gaseous AsMe2(NCO), name: (isocyanato)dimethylarsine by ωB97M-V//ωB97X-D3(BJ) => root-mean-square radius of the orbital emptied by vertical ionization 2.0 Å